Computed values

Ba₂LiSbTe (P-6m2) was studied in r2SCAN+rVV10, where its net spin moment equals 0.00 μB/atom.

Within r2SCAN, InBi₂S₄Cl (C2/m) is found to have a net spin moment of 0.00 μB/atom.

Within Boltzmann equation in r2SCAN+rVV10, NbSCl (P6₃mc) (temperature: 300) is found to have an average lattice thermal conductivity at 300 K from the Boltzmann transport equation with r2SCAN of 41.99 W m-1 K-1.

Within r2SCAN, from the Fermi surface, MnZrAs (F-43m) is found to have a direction-averaged plasma frequency of 1.81 eV.